Zr2TiS3Se3 [Cm, #8]
functional: r2SCAN+rVV10+SOC
calculated energy gap: 0.31 eV